Calculations on AlAsS4 (I222) with r2SCAN and r2SCAN+rVV10 (remark: signs depend on the cell's orientation) yield an electronic term of the EO tensor element r41 of -2.86 pm/V, an electronic term of the EO tensor element r52 of -2.03 pm/V and an electronic term of the EO tensor element r63 of -2.22 pm/V.

Calculations on Ba2AgPtO6 (I4/m, tetragonal) with r2SCAN yield an rms atomic displacement of silver per Cartesian direction at 298 K of 0.083 Å, an rms atomic displacement of barium per Cartesian direction at 298 K of 0.099 Å, an rms atomic displacement of platinum per Cartesian direction at 298 K of 0.070 Å and an rms atomic displacement of oxygen per Cartesian direction at 298 K of 0.114 Å.

With HSE06 + spin-orbit coupling, we obtain for holes in the valence band of Ag5AsSe4 (P1, triclinic) a S (900 K, doping 1e+18 cm⁻³) of 679 uV/K, a S (900 K, doping 1e+19 cm⁻³) of 481 uV/K, a S (900 K, doping 1e+20 cm⁻³) of 286 uV/K and a S (900 K, doping 1e+21 cm⁻³) of 113 uV/K.

Calculations on NiAs-type aluminum arsenide (P6_3/mmc, hexagonal) (300 K) with r2SCAN (remark: metallic, and in good metals electrons carry most of the heat; the lattice part leaves out scattering by electrons, so may be too high) yield an electronic contribution to the thermal conductivity at 300 K (Wiedemann–Franz law) of 19 W/m·K, an intragrain lattice thermal conductivity along a for a grain size of 100 nm of 3.0 W/m·K, a phonon thermal conductivity in the b direction inside one 100 nm grain of 3.0 W/m·K and a c-axis lattice thermal conductivity of a single 100 nm grain of 5.1 W/m·K.